DFT results

MgZrCu (P-62m) | r2SCAN meta-GGA | CIE L*: 80 | color coordinate a*: 4 | b* (CIELAB color): 1 | colour coordinate C* (CIELAB): 5
CdIn4As4Se (R3m) | r²SCAN+rVV10 | effective mass of electrons: 0.03 m_e